In2ScYN4 (space group R3m) by PET-OMat-S (machine-learned potential) -> bulk modulus 160 GPa